First-principles data

1. Ba3 O9 Sr1 Ta2 [P63/m, No. 176], P = 3 GPa: B3PW91 calculated bandgap energy 6.04 eV
2. Ba3 Fe1 O9 Sn2 [P-3m1, No. 164], P = 2.5 GPa: PBEsol+SOC (remark: doubtful: the smearing may have much effect on the result) largest on-site spin moment 3.194 μB